Simulation summary

amorphous HfO2 with 6.7 OH/nm², reaction Si3H8 → SiH2(SiH3)* + SiH3*, supercell area 1.19 nm², p_gas = 10 Pa; transition-state theory on HSE06-D3(BJ)//r2SCAN+rVV10 (remark: r2SCAN+rVV10 missed its lab check on sticking probabilities; a higher saddle may lie on the way; a lower path may exist; one patch of a glass that a learned potential made; other bonds change too; with estimated vibrations); log10(k/s⁻¹) from the adsorbed state at 250 °C: 1.4
bare Cu(111), reaction [C8H20NSi]* + Ru(EtCp)2 → EtCp* + [C8H20NSi]Ru(EtCp)* (Ru(EtCp)2 = bis(ethylcyclopentadienyl)ruthenium) at a full inhibitor layer of butyl(dimethylamino)dimethylsilane (bound by SiMe2(nBu)(NMe2) → SiC8H20N* + ½ H2; 1.3 per nm²), less one molecule per cell,, 1.48 nm² cell, gas at 10 Pa; transition-state theory on rev-vdW-DF2//r2SCAN+rVV10 (remark: not checked against measurements; from a constrained structure, not a true saddle; with estimated vibrations); log10(k/s⁻¹) from the adsorbed state at 250 °C: -29.5